Simulation summary

formula, space group, system, functional, remark, result
CdZn2Te3, "P3m1, No. 156", "In_Zn defect (site 1 of 2), on 1 of 8 sublattice sites", DFT-r2SCAN, "doubtful: the moment doesn't fit the electron count, so bands are partly filled on this k-mesh", net spin moment of the cell 0.667 μB; largest spin moment on one atom 0.142 μB
WMo3Se2Te6, "P3m1, No. 156", "Sc_W defect, on 1 of 4 sublattice sites", r2SCAN+rVV10, doubtful, net spin moment of the cell 0.347 μB; largest spin moment on one atom 0.075 μB
BP, -, "Ge substituting for B in a sheet, 1 in 16", DFT-PBE, doubtful, net spin moment of the cell 1 μB
In3P2As, "P3m1, No. 156", "neutral V_As defect, supercell of 24 atoms", DFT-HSE06, doubtful, net spin moment of the cell 0.500 μB; largest spin moment on one atom 0.059 μB
GaAlP2, R3m, "neutral Al-on-P antisite (next to 1 Al and 3 Ga), 28-atom cell", rSCAN, -, net spin moment of the cell 1.97 μB; largest spin moment on one atom 0.180 μB
lanthanum orthoniobate, "I4_1/a, No. 88", "neutral V_La defect, supercell of 24 atoms", DFT (LDA), -, net spin moment of the cell 3 μB; largest spin moment on one atom 0.272 μB
Ba2ScTaO6, "P4/mmm, No. 123", "neutral V_Ba defect, supercell of 30 atoms", DFT-PBEsol, doubtful, net spin moment of the cell 2 μB; largest spin moment on one atom 0.265 μB
3C-carborundum, -, "Ga_Si defect, on 1 of 16 sublattice sites", DFT-r2SCAN, doubtful, net spin moment of the cell 0.340 μB; largest spin moment on one atom 0.025 μB
magnesium chromate(VI), "Cmcm, No. 63", "neutral Mg_Cr defect, supercell of 36 atoms", DFT-PBEsol, -, net spin moment of the cell 2 μB; largest spin moment on one atom 0.313 μB
zirconium oxide, "P4_2/nmc, No. 137", "N_O defect, 6.25% N doping", DFT-PBE, -, net spin moment of the cell 1 μB; largest spin moment on one atom 0.435 μB
In3GaSe3S, "P3m1, No. 156", "neutral V_Ga defect, supercell of 32 atoms", PBE+D3(BJ), doubtful, net spin moment of the cell 0.992 μB
Rb4Pd3Ni3S8, "C2, No. 5", "Ga_Ni defect (site 3 of 3), on 1 of 6 sublattice sites", DFT-PBE, doubtful, net spin moment of the cell 0.038 μB; largest spin moment on one atom 0.151 μB
antiperovskite Y3TlC, "Pm-3m, No. 221", "Ge_Tl defect, on 1 of 8 sublattice sites", DFT (LDA), doubtful, net spin moment of the cell 0.000 μB; largest spin moment on one atom 0.000 μB
cubic caesium silver bismuth bromide, -, "Cd_Ag defect, on 1 of 4 sublattice sites", DFT (LDA), doubtful, net spin moment of the cell 0.210 μB; largest spin moment on one atom 0.034 μB
YScInN3, "I4mm, No. 107", "C_N defect (next to 4 In, 1 Sc and 1 Y), on 1 of 15 sublattice sites", DFT-PBEsol, -, net spin moment of the cell 0.905 μB; largest spin moment on one atom 0.287 μB
H2FeSO5, "C2/c, No. 15", "neutral V_O defect (3-fold site), supercell of 36 atoms", LAK, -, net spin moment of the cell 16 μB; largest spin moment on one atom 3.690 μB